Calculated properties

Calculations on the tantalum niobium nickel silicide Ta3NbNi4Si4 (#6) with PBEsol yield a ΔHf of -0.77 eV atom⁻¹.